DFT-PBEsol run on cubic SrTiO3 (space group Pm-3m), -2.4% uniaxial strain along [110] finished: lowest q = 0 optical phonon frequency ν_opt (minus sign if imaginary) = -110.5 cm^-1, ε∞ (isotropic average) = 6.348, static refractive index n(0) averaged over directions = 2.519 [measured: unstrained SrTiO3 (Pm-3m): refractive index 2.409 (single crystal, at 589 nm); unstrained SrTiO3 (perovskite, Pm-3m): electronic permittivity 5.2]